First-principles data

According to r2SCAN meta-GGA, BiLa31 in #221 has a crystal density of 6.45 g/cm³, a cohesive energy (E_coh) of 3.93 eV per atom and a density of states at the Fermi level of 1.72 per eV per atom.

At the r2SCAN meta-GGA level, a D1a Ni4Mo(1 0 1) slab (spin-unpolarized) shows a specific surface energy of 2.97 J m⁻².

At the r2SCAN meta-GGA level, interstitial O in Zr5Ga2C3 in R-3m (remark: with the framework broken) shows a binding energy (BE) of one additional O atom of 3.82 eV.

At the r2SCAN meta-GGA level, Sn16CrCa47O16 in #139 shows an incompressibility of 61 GPa.

According to r2SCAN meta-GGA, LuMgCrS4 in Imma has a net magnetization of 0.00 μB per atom.

At the RPBE level, a PdY(0 1 0) slab in #63 shows a hydrogen adsorption energy calculated with the RPBE functional of -0.418 eV, a DFT-RPBE CO adsorption energy of -0.99 eV and a difference in adsorption energy (H minus CO) calculated with the RPBE functional of 0.58 eV.

According to r²SCAN+rVV10, the (11-20) surface of Sr2Mg17 in R-3m has a specific surface energy of 0.82 J m⁻².

At the r²SCAN+U level, Bi16CdNi7O48 in C2/m shows an incompressibility of 149 GPa.

At the optB86b-vdW level, Sr2CdAs2 in Cmc21 shows a net magnetization of 0.00 μB per atom.

At the r2SCAN meta-GGA level, a RhNi2Zr(0 1 0) slab in #63 shows a specific surface energy of 2.28 J m⁻².

According to r2SCAN meta-GGA, a Zn3Hf5(1 0 0) slab in #123 has a specific surface energy of 2.14 J m⁻².

At the r²SCAN+rVV10 level, VZn6 in Fm-3m shows a modulus of rigidity of 44 GPa and an elastic modulus of 114 GPa.